Simulation summary

| Compound | Space group | System | Theory | Remark | Result |
|---|---|---|---|---|---|
| Nb | No. 229 | fluorine interstitial at a screw dislocation with Burgers vector b = 1/2⟨111⟩, b = 1/2⟨111⟩, ξ ∥ ⟨111⟩, defect repeated periodically every 8.5 Å along the line | r2SCAN on PBEsol geometries | this method missed its lab check in other metals | dislocation binding energy Eb (Eb > 0 means attraction) 0.01 eV |
| 16-formula-unit anatase TiO₂ cell containing 1 Ga_Ti and 1 Cl_O | - | lowest-energy configuration found, relaxed to zero stress, space group P1, parent anatase axes with a ≤ b, single domain at 0 K and constant strain | DFT (LDA) | the same calculation in r2SCAN+rVV10 missed its lab check; the cell is polar, so this may be a frozen ferroelectric's response | average total (electronic + ionic) dielectric constant 41.6; zero-frequency relative permittivity along a 44.7; zero-frequency dielectric constant for E ∥ b 53.6; εc(0) 26.5 |
| GaN(101̄0) passivated with one NH₂ group on every outermost Ga and one H atom on every outermost N | - | band of the bend of NH bonded to three Ga (12 modes per cell), cell area 1.0 nm² | r2SCAN+rVV10 | - | lowest harmonic frequency in the band 981 1/cm; position of the band's highest-lying mode in the harmonic approximation 1060 1/cm |
| polar orthorhombic (Pca21) ZrO₂ with Ge on 3.12% of the cation sites | - | fully relaxed Zr₃₁GeO₆₄ supercell, one special quasi-random structure | DFT-r2SCAN | not checked against measurements | calculated VBM–CBM gap (counting any defect levels) 4.35 eV |
| clean Cu(111) compared with amorphous Al₂O₃ with an OH density of 7.2 nm⁻² | - | initial uptake of Hf(NO3)4 with no inhibitor, P_prec = 10 Pa | transition-state theory on rev-vdW-DF2//r2SCAN+rVV10 (no better than guessing on published processes) | this method missed its lab check on sticking probabilities; first steps on ideal surfaces, not a film's selectivity; one patch of a glass that a learned potential made; the slab has a lower form; this approach missed its lab check on selectivity; uptake on Al2O3 may be too high; uptake on Cu(111) may be too high | log10 of the ratio of the uptake rate on Cu(111) to that on Al₂O₃ at 150 °C 0.0; log10 of the ratio of the uptake rate on Cu(111) to that on Al₂O₃ at 250 °C 0.0; log10 of the ratio of the uptake rate on Cu(111) to that on Al₂O₃ at 350 °C 0.3 |
| an isolated pair of neutral Be and B atoms | - | lowest electronic state found, relative to the separate atoms | scalar-relativistic PBE0 | not checked against measurements | interaction energy ΔE_int at 0.6 Å 46.98 eV; interaction energy ΔE_int at 0.7 Å 31.81 eV; interaction energy ΔE_int at 0.8 Å 22.28 eV; interaction energy ΔE_int at 0.9 Å 15.46 eV; interaction energy ΔE_int at 1 Å 10.40 eV; interaction energy ΔE_int at 1.1 Å 6.579 eV |
| polar orthorhombic (Pca21) Hf₀.₅Zr₀.₅O₂ with Lu on 6.25% of the cation sites and compensating vacancies on 1.56% of the O sites | - | zero stress, single Hf₁₅Zr₁₅Lu₂O₆₃ SQS, single domain, axis 1 ∥ long axis, axis 3 ∥ P (fluorite reference) | r2SCAN+rVV10 | not checked against measurements | elastic stiffness constant C44 87 GPa; elastic stiffness constant C55 84 GPa; elastic stiffness constant C66 120 GPa |
| polar orthorhombic (Pca21) Hf₀.₅Zr₀.₅O₂ with Mg on 3.12% of the cation sites and compensating vacancies on 1.56% of the O sites | - | (111) film, 0% biaxial strain, one Zr₁₆Hf₁₅MgO₆₃ SQS | DFT (LDA) | not checked against measurements | mean static dielectric constant at fixed strain 22.9; out-of-plane static dielectric constant at fixed strain 23.2; mean optical dielectric constant 5.25; εa at fixed strain (static, long axis) 19.9; ε22^S (static) 24.6; ε33^S (static, polar axis c) 24.0 |